DFT results

According to r2SCAN+rVV10, rock salt AlN with B on 8.33% of the cation sites and Lu on 8.33% of the cation sites (stress-free, one quasi-random Al40B4Lu4N48 cell) has a mean Al charge state from Bader partitioning, positive for electron loss of 2.53 e, a mean Lu charge state from Bader partitioning, positive for electron loss of 1.95 e, a mean B charge state from Bader partitioning, positive for electron loss of 2.25 e and a mean N charge state from Bader partitioning, positive for electron loss of -2.46 e.